Computed values

- ScZnO$_{2}$ (#14): r²SCAN calculated density 4.73 g/cc, energy relative to competing phases 83 meV/atom, E$_{coh}$ per atom 5.53 eV/atom, D(E$_{F}$) 0.02 per eV per atom
- HfInSbS$_{5}$ (#156): r2SCAN+rVV10 calculated density 4.90 g/cc, energy relative to competing phases 104 meV/atom, E$_{coh}$ per atom 4.36 eV/atom
- α-V2O5 (Pmmn): r2SCAN+rVV10 calculated density 3.50 g/cc, energy relative to competing phases 13 meV/atom, E$_{coh}$ per atom 5.94 eV/atom [lab value: density 3.4 g/cm³ (α), cohesive energy 5.6292 eV per atom (0 K)]
- RuIn$_{2}$O$_{6}$ (#121): r²SCAN calculated density 6.15 g/cc, energy relative to competing phases 215 meV/atom, E$_{coh}$ per atom 4.34 eV/atom, D(E$_{F}$) 0.02 per eV per atom
- CdHgPoTe (#55), no spin: r2SCAN+rVV10 calculated density 7.69 g/cc, E$_{coh}$ per atom 1.99 eV/atom
- AuCoCuSe$_{3}$ (#29): r2SCAN+rVV10 calculated density 8.81 g/cc, energy relative to competing phases 79 meV/atom, E$_{coh}$ per atom 3.69 eV/atom, D(E$_{F}$) 0.41 per eV per atom
- Sc$_{4}$O (#64): r²SCAN calculated density 3.36 g/cc, energy relative to competing phases 20 meV/atom, E$_{coh}$ per atom 5.06 eV/atom, D(E$_{F}$) 0.79 per eV per atom
- Rh$_{5}$As$_{2}$ (#185): r2SCAN+rVV10 calculated density 11.19 g/cc, energy relative to competing phases 173 meV/atom, E$_{coh}$ per atom 5.31 eV/atom, D(E$_{F}$) 0.87 per eV per atom
- CrSbO$_{3}$ (#62): r2SCAN+U calculated density 6.46 g/cc, energy relative to competing phases 198 meV/atom
- TiCu$_{2}$Cs$_{2}$Te$_{4}$ (#21): r²SCAN calculated density 5.32 g/cc, energy relative to competing phases -48 meV/atom, E$_{coh}$ per atom 3.42 eV/atom
- CrAlO$_{4}$F (#36): r2SCAN+rVV10 calculated density 2.92 g/cc, energy relative to competing phases -24 meV/atom, E$_{coh}$ per atom 5.37 eV/atom
- FeBe2Si (Fm-3m): r²SCAN calculated density 4.42 g/cc, E$_{coh}$ per atom 4.08 eV/atom, D(E$_{F}$) 0.469 per eV per atom
- Sn2Ge (C2/m): r²SCAN calculated density 5.56 g/cc, energy relative to competing phases 34 meV/atom, E$_{coh}$ per atom 3.43 eV/atom, D(E$_{F}$) 0.02 per eV per atom
- SnHgBaTe$_{4}$ (#40), no spin: r2SCAN+rVV10 calculated density 6.10 g/cc, E$_{coh}$ per atom 3.07 eV/atom
- Co$_{10}$FeB$_{3}$ (#225): r²SCAN calculated density 8.13 g/cc, energy relative to competing phases 71 meV/atom, E$_{coh}$ per atom 5.12 eV/atom, D(E$_{F}$) 0.95 per eV per atom
- Ni3Fe2CrO7F (Imma): r2SCAN+U calculated density 5.31 g/cc, energy relative to competing phases 48 meV/atom
- ordered Ti$_{3}$Ga$_{0.5}$Al$_{0.5}$ (#225): r²SCAN calculated density 4.86 g/cc, energy relative to competing phases 21 meV/atom, E$_{coh}$ per atom 4.62 eV/atom, D(E$_{F}$) 0.87 per eV per atom
- Fe$_{3}$NS$_{2}$ (#1): r²SCAN calculated density 4.38 g/cc, energy relative to competing phases 43 meV/atom, E$_{coh}$ per atom 4.49 eV/atom
- Ag$_{3}$Co$_{3}$Y (#63): r²SCAN calculated density 8.60 g/cc, energy relative to competing phases 69 meV/atom, E$_{coh}$ per atom 3.92 eV/atom, D(E$_{F}$) 0.50 per eV per atom
- Be$_{2}$Cu$_{2}$O$_{5}$ (#1): r²SCAN calculated density 4.47 g/cc, energy relative to competing phases 57 meV/atom, E$_{coh}$ per atom 4.90 eV/atom
- Ag$_{3}$K$_{3}$P$_{2}$ (#166): r2SCAN+rVV10 calculated density 4.06 g/cc, energy relative to competing phases -29 meV/atom, E$_{coh}$ per atom 2.81 eV/atom
- Sc$_{4}$Si$_{3}$ (#62): r²SCAN calculated density 3.28 g/cc, energy relative to competing phases 35 meV/atom, E$_{coh}$ per atom 5.10 eV/atom, D(E$_{F}$) 0.83 per eV per atom
- TiCo$_{3}$S$_{5}$ (#12): r2SCAN+rVV10 calculated density 4.74 g/cc, energy relative to competing phases 17 meV/atom, E$_{coh}$ per atom 4.76 eV/atom, D(E$_{F}$) 0.14 per eV per atom
- WBi$_{2}$Te$_{5}$ (#2): r2SCAN+rVV10 calculated density 8.10 g/cc, energy relative to competing phases 52 meV/atom, E$_{coh}$ per atom 3.41 eV/atom, D(E$_{F}$) 0.09 per eV per atom
- U3Si (C2/m): r²SCAN calculated density 16.17 g/cc, energy relative to competing phases 56 meV/atom, E$_{coh}$ per atom 5.47 eV/atom, D(E$_{F}$) 1.68 per eV per atom [lab value: U3Si (body-centered tetragonal, I4/mcm): density 15.58 g/cm³ (X-ray diffraction)]
- Pd$_{6}$Se (#62): r²SCAN calculated density 10.68 g/cc, energy relative to competing phases 81 meV/atom, E$_{coh}$ per atom 3.92 eV/atom, D(E$_{F}$) 0.67 per eV per atom
- MnCsIO$_{6}$ (#11): r2SCAN+U calculated density 5.39 g/cc, energy relative to competing phases 123 meV/atom, D(E$_{F}$) 0.09 per eV per atom
- Sc4Co3NiIn2 (Amm2): r²SCAN calculated density 6.20 g/cc, energy relative to competing phases 102 meV/atom, E$_{coh}$ per atom 4.32 eV/atom, D(E$_{F}$) 0.62 per eV per atom
- MoZr$_{2}$CuN$_{4}$ (#2): r²SCAN calculated density 6.68 g/cc, energy relative to competing phases 99 meV/atom, E$_{coh}$ per atom 6.13 eV/atom, D(E$_{F}$) 0.04 per eV per atom
- Mo$_{3}$C$_{2}$H (#194): r²SCAN calculated density 8.81 g/cc, energy relative to competing phases 51 meV/atom, E$_{coh}$ per atom 5.85 eV/atom, D(E$_{F}$) 0.40 per eV per atom
- Nb3V2Te4 (C2/m), no spin: r²SCAN calculated density 7.25 g/cc, E$_{coh}$ per atom 4.60 eV/atom, D(E$_{F}$) 0.472 per eV per atom
- paratellurite (tellurium(IV) oxide): r2SCAN+D4 calculated density 6.00 g/cc [lab value: density 6 g/cm³ (α (paratellurite), single crystal)]